Q: What does r²SCAN+rVV10 with HSE06 band edges give for Pm-3m MgPd(100) on P-3m1 SrMg2Bi2(10-11) (remark: this method failed a lab check: a barrier's change between two metals on one substrate)?
A: The Schottky barrier to the valence band is -0.04 eV.

Task: estimate the r²SCAN with HSE06 band edges result for ZnSe(001) covered by IrTe2 (remark: this method failed its lab check).
Answer: Schottky barrier to the valence band 0.64 eV